Simulation summary

Os2Lu (space group P63/mmc, #194) was studied in r²SCAN, where its density-of-states ratio g(EF)/⟨g(E)⟩ (average taken on the fuller side) equals 1.27 and its electronic density of states (DOS) averaged over the fuller side equals 0.78 per eV per atom.

Within r²SCAN, Rb3BiV2O8 (space group P-3m1) is found to have a magnetic moment of 0.00 μB per atom.

NiYbSi2 (space group Cmcm, #63) was studied in r²SCAN, where its volume equals 16.1 Å³/atom.

Ni5Ag2O12 (space group P-1, #2) was studied in r²SCAN, where its formation energy per atom equals -0.70 eV/atom.

Within r2SCAN+rVV10, Y(OH)F2·H2O (space group Pnma) is found to have a ρ of 3.79 g/cc and an atomisation energy per atom of 4.88 eV/atom.

MnNi2Se3 (space group P63/mmc, #194) was studied in r2SCAN+rVV10, where its magnetic moment equals 0.00 μB per atom.

Within PBE, CoTiB (space group Pnma, #62) is found to have a modulus of rigidity (G) of 127.5 GPa and a Young modulus of 323 GPa.

Within HSE06, BaRhBi (space group P213) is found to have a computed VBM–CBM gap of 0.00 eV.

Within r²SCAN, Zn5Li6O8 (space group P1, #1) is found to have a ρ of 4.28 g/cc and an atomisation energy per atom of 3.85 eV/atom.

Within PBE, CaAuP (space group P63/mmc) is found to have a computed VBM–CBM gap of 0.00 eV.

Within HSE06, CaY2Te4 (space group C2/m) is found to have a computed Eg^dir of 1.86 eV.

Within PBE, PrRuSi2 (space group P21/m) is found to have a ρ of 6.56 g/cc, a signed distance to the hull of all other phases (positive above) of -22 meV per atom and an electronic DOS g(EF) of 0.43 per eV per atom.

VO (space group Cmcm, #63) was studied in r2SCAN+U+rVV10, where its ρ equals 5.63 g/cc and its signed distance to the hull of all other phases (positive above) equals 34 meV per atom. Measurements on VO (Fm-3m) find a density of 5.55 g/cm³ (298 K).

Within r2SCAN+U, Fe2Co3F15 (space group P-1, #2) is found to have a computed Eg^dir of 2.25 eV.

Within r²SCAN, LaGdAgSbTe2 (space group Cmcm) is found to have a formation energy per atom of -1.26 eV/atom.

Al2CdAu2 (space group P-4m2, #115) was studied in r²SCAN, where its magnetic moment equals 0.00 μB per atom.